Computed values

Compound & Space group & System & Method & Remark & Result \\
\hline
Ti3Ta2NbW3Al3 & Cmm2 & - & PBEsol & - & DOS near E$_F$ (about ±0.4 eV) 0.570 states/eV per atom; Hill shear modulus 74.39 GPa; Young's modulus E in the Hill approximation 195.3 GPa; highest Γ-point phonon frequency of the simulation cell 331.6 1/cm; ΔE$_{mix}$ vs. P4mm TiNbWAl and P4mm TiTaWAl 0.328 meV per atom; ν$_{VRH}$ 0.313 \\
Ca$_3$PbS$_4$ & P4/mmm & at p = 2 GPa & r²SCAN & - & unit-cell parameter a 4.045 angstrom; cell parameter along the c axis 11.44 angstrom; crystallographic density D$_x$ 4.043 g/cm3; nearest-neighbor distance averaged over all atoms 2.822 angstrom; minimum first-shell distance around Pb 2.860 angstrom; maximum first-shell Pb–neighbour separation r$_{max}$ 2.931 angstrom \\
CaMgIn$_2$I$_6$ & Pm & - & r2SCAN+rVV10 & without LO-TO splitting & highest phonon wavenumber at q = 0 (without LO–TO splitting) 216 1/cm \\
SrLaO$_4$ & Cm & (100) biaxial strain, ε = +1.5% & PET-OMat-S (machine-learned potential) & - & lowest Γ-point phonon frequency excluding acoustic modes (imaginary reported as negative) 96.62 1/cm \\
strontium thioaluminate & I422 & - & DD-r2SCANH & - & theoretical minimum direct energy gap 5.767 eV \\
Ga$_4$AlBN$_6$ & R3 & under uniaxial strain of +2% in the [0001] direction & PBEsol & without LO-TO splitting & highest phonon wavenumber at q = 0 (without LO–TO splitting) 762 1/cm \\
Cs$_4$AuHCl$_2$ & P2/m & - & PET-MAD-S 1.6 (machine-learned potential) & without LO-TO splitting & highest phonon wavenumber at q = 0 (without LO–TO splitting) 431 1/cm \\
Mg$_4$TiSiO$_8$ & F$\bar{4}$3m & - & rigid-ion Morse (force field) & - & shear sound speed (polycrystalline) 4.833 km/s; Debye temperature from elastic constants 738.0 K \\